LiSr2Ge3 (Pnnm), (010) surface, 11.7 Å film | PBE (remark: doubtful: it includes the strain energy of another functional's geometry) | E_surf: 0.42 J/m^2
L12 Ni3Pt, (111) face, film thickness 4.2 Å | LDA (remark: doubtful: it includes the strain energy of another functional's geometry) | E_surf: 2.68 J/m^2